crystal & symmetry & theory & density ρ [g/cm3] & decomposition energy (negative if stable) [meV per atom] & energy of cohesion [eV/atom] & electronic DOS g(E$_F$) [per eV per atom] \\
\hline
ThTi$_2$Si$_2$C & P4/mmm, tetragonal & DFT-PBE & 6.63 & -11 & 6.43 & 0.58 \\